Simulation summary

Crystal	Space group	System	Theory	Remark	Result
Ge3 Y5	Fmmm, no. 69	germanium-site zinc (ZnGe) (9-fold site), 1 of 12 replaced	PBEsol	-	density of states within about 0.4 eV of the Fermi level 1.048 states/eV per atom
Mg1 N5 Zr4	I4/m, no. 87	neutral nitrogen vacancy (VN) (next to 2 Mg and 4 Zr), supercell of 30 atoms	r²SCAN	-	density of states within about 0.4 eV of the Fermi level 0.236 states/eV per atom
V2CuAl	P4/mmm	neutral Cu-on-V antisite, 32-atom cell	r²SCAN	-	density of states within about 0.4 eV of the Fermi level 0.729 states/eV per atom
L12 CrPt3	Pm-3m	Ge substituting for Cr, 1 in 8	HSEsol	doubtful: the cells may be in different spin or electronic states, so their differences needn't come from the stated change	density of states within about 0.4 eV of the Fermi level 0.739 states/eV per atom; spin polarisation near the Fermi level 33.60 %; net spin moment of the cell 23.38 μB
Ba5 In2 Sn1	Fmmm, no. 69	tin-site zinc (ZnSn), 1 of 4 replaced	PBEsol	-	density of states within about 0.4 eV of the Fermi level 1.088 states/eV per atom
Co1 Cr1 Mn1 Si1	F-43m, no. 216	neutral antisite chromium on the cobalt sublattice (CrCo), supercell of 32 atoms	PBEsol	doubtful	density of states within about 0.4 eV of the Fermi level 0.537 states/eV per atom; spin polarisation near the Fermi level 48.99 %; net spin moment of the cell 13.12 μB; largest spin moment on one atom 2.365 μB
MgTiPdIn	P4mm	neutral In vacancy, 32-atom cell	PBEsol	-	density of states within about 0.4 eV of the Fermi level 0.849 states/eV per atom
Hf1 Pd3	Pm-3m, no. 221	-	LDA (VWN)	doubtful	density of states within about 0.4 eV of the Fermi level 0.645 states/eV per atom
Co2FeAl	Fm-3m	Si substituting for Al, 1 in 8	r2SCAN+rVV10	doubtful	density of states within about 0.4 eV of the Fermi level 0.273 states/eV per atom; spin polarisation near the Fermi level 31.19 %
Pd1 Rh5 Se8	I-4m2, no. 119	-	HSE06	-	density of states within about 0.4 eV of the Fermi level 0.372 states/eV per atom
B1 Mg2 Pt6	P4/mmm, no. 123	neutral antisite platinum on the magnesium sublattice (PtMg), supercell of 36 atoms	PBEsol	-	density of states within about 0.4 eV of the Fermi level 0.592 states/eV per atom
Ba2CuH6	I4/mmm	-	HSE06	-	density of states within about 0.4 eV of the Fermi level 0.091 states/eV per atom
La4 Pt1	I4/m, no. 87	neutral platinum vacancy (VPt), supercell of 25 atoms	HSE06	-	density of states within about 0.4 eV of the Fermi level 1.088 states/eV per atom
Hf2 Se7 Te3 Zr3	P1, no. 1	selenium-site arsenic (AsSe) (site 4 of 7), 1 of 14 replaced	LDA	-	density of states within about 0.4 eV of the Fermi level 0.209 states/eV per atom
YPt6B2	P6/mmm	neutral B vacancy, 54-atom cell	HSE06	-	density of states within about 0.4 eV of the Fermi level 0.273 states/eV per atom
Si2 Ta1	P3112, no. 151	tantalum-site tin (SnTa), 1 of 9 replaced	PBEsol	-	density of states within about 0.4 eV of the Fermi level 0.321 states/eV per atom
La2RhPtZn4	Amm2	-	r2SCAN+SOC	-	density of states within about 0.4 eV of the Fermi level 0.447 states/eV per atom
Ag4 Ga1 Mg4 Zn7	Immm, no. 71	mid pair	PBEsol	-	density of states within about 0.4 eV of the Fermi level 0.287 states/eV per atom
Mg1 Ni2	Fd-3m, no. 227	nickel-site manganese (MnNi), 1 of 16 replaced	AM05	-	density of states within about 0.4 eV of the Fermi level 0.866 states/eV per atom; spin polarisation near the Fermi level 1.69 %; largest spin moment on one atom 2.771 μB
Hf1 Si1 W1	Pnma, no. 62	tungsten-site gallium (GaW), 1 of 8 replaced	r2SCAN+SOC	-	density of states within about 0.4 eV of the Fermi level 0.367 states/eV per atom
Ga8P4AsNSb2	Cm	-	vdW-DF2	-	density of states within about 0.4 eV of the Fermi level 0.101 states/eV per atom
Ge1 Nb8	Fmmm, no. 69	-	r²SCAN	-	density of states within about 0.4 eV of the Fermi level 0.945 states/eV per atom
NiAs-type TiSe	P63/mmc, no. 194	titanium-site nickel (NiTi), 1 of 18 replaced	r²SCAN	-	density of states within about 0.4 eV of the Fermi level 0.735 states/eV per atom
tetra-auricupride (AuCu)	-	gold-site silicon (SiAu), 1 of 16 replaced	HSE06	doubtful: it relaxed to a cell whose proportions differ from the given one's by over 8%	density of states within about 0.4 eV of the Fermi level 0.234 states/eV per atom